With HSEsol, we obtain for ReB2-type ruthenium diboride a lowest optical phonon frequency at Γ (imaginary shown as negative) of 186.2 1/cm.
With hybrid DFT (HSE06), we obtain for rhombohedral Sn4SiGe3 in R3m a volume of 28.4 Å³/atom.
Calculations on V2AlC in R-3m (on the lattice of Ti2AlC) with PBEsol+DMFT yield a largest local d moment surviving at long times in the paramagnet of 0.288 μB, a largest unscreened (instantaneous) d-shell local moment of 1.851 μB and a quasi-particle mass in units of the bare band mass of 1.306.
Calculations on hexagonal W3Hf3Ge2Si in P-62m (at the lattice parameters of Ti3W3Ge2Si) with DFT (r2SCAN) yield a lowest optical phonon frequency at Γ (imaginary shown as negative) of 101.9 1/cm.
Calculations on cubic InCu2Lu in Fm-3m (at the lattice parameters of LuAu2In) with DFT (r2SCAN) yield a D(E) averaged from about 0.2 eV below to about 0.2 eV above E_F of 0.374 states/eV per atom, a mean Fermi speed of 7.475 10⁵ m/s, a polarization-averaged intraband plasma energy of 5.227 eV and an orientationally averaged ρλ figure of merit of 14.57 10⁻¹⁶ Ω m².
Calculations on orthorhombic Cd3NiO4 in Pmmm with AM05 yield a magnetic moment of 0.00 μB per atom.
Calculations on SnBiO2I in I4mm with rev-vdW-DF2 yield an elastic stiffness constant C33 of 33.49 GPa, an elastic stiffness constant C44 of 23.21 GPa and a Poisson's ratio (Voigt–Reuss–Hill average) of 0.242.
Calculations on tetragonal Ta4N3 in I4/mmm (+1.6% uniaxial deformation along [001]) with TM yield a D(E) averaged from about 0.2 eV below to about 0.2 eV above E_F of 0.299 states/eV per atom.
With PET-OMat-S (machine-learned potential), we obtain for orthorhombic GaInNAs in Pmc2_1 a volume of 19.4 Å³/atom.
Calculations on tetragonal In2Cd3MgCa6 in I4mm (at the lattice parameters of Ca6MgCd3Al2) with hybrid DFT (HSE06) yield a D(E) averaged from about 0.4 eV below to about 0.4 eV above E_F of 0.472 states/eV per atom.
Calculations on tetragonal BaSiN2 in I-42d ((110) biaxial strain, ε = +2.4%) with DFT (r2SCAN) yield a cell length a of 5.516 Å, a length of lattice vector c of 7.747 Å, a crystallographic density D_x of 5.458 g/cc, an average nearest-neighbour interatomic distance of 2.013 Å, a shortest Ba–neighbor distance in the first coordination shell of 2.805 Å and a largest Ba–ligand distance in the first coordination shell of 2.875 Å.
With r2SCAN+rVV10, we obtain for ZnPbP2 in I-42d (+3% biaxial strain in the (001) plane) an energy difference ΔE with respect to the unstrained lattice of 12.12 meV atom⁻¹ and a mean in-plane stress (negative in compression) of 2.636 GPa.
Calculations on orthorhombic CuNiWTa in Pmmm with hybrid DFT (HSE06) (remark: without LO-TO splitting) yield a highest-frequency Γ mode without LO–TO splitting of 234 1/cm.
Calculations on trigonal Pb5Si2C in P3m1 with LAK yield a volume of 30.7 Å³/atom.
Calculations on rhombohedral Tl2MgCaCl6 in R-3 with DFT (PBEsol) yield a heat of formation of -1.71 eV atom⁻¹.
Calculations on tetragonal Bi2O2Se (bismuth oxyselenide) in I4/mmm (+0.5% uniaxial deformation along [001]) with DD-RSH-CAM yield a theoretical band-gap energy of 1.12 eV.
Calculations on TiMo3S5Se3 in P3m1 with r2SCAN+rVV10 yield a bulk modulus B_0 of 48 GPa.
With DFT (LDA), we obtain for Ba2SnS3 in P-3m1 a Debye temperature from elastic constants of 259.0 K.
Calculations on hexagonal GaHf2N in P6_3/mmc (+0.5% uniaxial deformation along [1-100]) with hybrid DFT (HSE06) yield a theoretical band-gap energy of 0.00 eV.
Calculations on LiZnSeCl in R3m with DFT (PBEsol) yield a volume of 21.9 Å³/atom.
With DFT (PBEsol), we obtain for trigonal V2TiCN2 in P-3m1 (remark: doubtful) a phonon contribution to the basal-plane electrical resistivity at 300 K of 58.15 μΩ cm, a ρ_c (phonon-limited, 300 K) of 53.98 μΩ cm, a λ_e-ph of 1.556 and a 300 K electron mean free path of 1.263 nm.
With DFT (PBEsol), we obtain for orthorhombic Au2Pd3Zr in Cmmm ((001) biaxial strain, ε = +2%) a volume of 16.4 Å³/atom.
Calculations on monoclinic GaIn5As2P4 in C2 with DFT (LDA) yield an electron effective mass m* of 0.03 mₑ.
Calculations on tetragonal Al3BN2P2 in P-4m2 with OFR2 yield a theoretical band-gap energy of 0.55 eV.